First-principles data

At the r2SCAN meta-GGA level, the Nb-Ir compound Nb5Ir7 (Pmm2, #25) shows a longest distance from Ir to its first shell of neighbours of 2.922 Å.
According to rev-vdW-DF2, ZnAl2HfN4 (zinc aluminum hafnium nitride) (Pm, #6) has an electron effective mass of 0.33 electron masses.
At the HSE06 hybrid DFT level, Pb2HgO2Cl2 (C2/m) shows an onset of strong absorption (10 per μm) of 4.071 eV, a reflectance at 589 nm of 15.21 %, a refractive index at 589 nm of 2.279, an extinction coefficient at 589 nm of 0.000, a refractive index at 193 nm of 2.223 and an extinction coefficient at 193 nm of 1.268.
At the PET-MAD-S 1.6+D3(BJ) (machine-learned potential) level, MgY2Te4 (magnesium yttrium telluride) (R-3m, #166) shows a shear modulus (Hill average) of 17.25 GPa, a Young's modulus (Hill average) of 42.94 GPa, an elastic constant C11 of 69.81 GPa, an elastic constant C12 of 17.13 GPa, an elastic constant C13 of 13.36 GPa and an elastic constant C33 of 37.27 GPa.